First-principles data

HSE06 run on orthorhombic MoNb3N4 (space group Amm2) finished: density of states within about 0.4 eV of the Fermi level = 0.226 states/eV per atom
PBEsol run on cubic Cu4RhTi (space group F-43m), Hf substituting for Ti, 1 of 4 replaced finished: density of states within about 0.4 eV of the Fermi level = 0.627 states/eV per atom
PBEsol run on FePtNi2 (space group P4/mmm), neutral Pt vacancy, 32-atom cell finished: density of states within about 0.4 eV of the Fermi level = 0.907 states/eV per atom, spin polarisation near the Fermi level = -52.93 %, net spin moment of the cell = 37.58 μB, largest spin moment on one atom = 3.054 μB
r2SCAN run on tetragonal CoIrFe4Si2 (space group P-4m2) finished: density of states within about 0.4 eV of the Fermi level = 0.442 states/eV per atom, spin polarisation near the Fermi level = -3.10 %, largest spin moment on one atom = 2.939 μB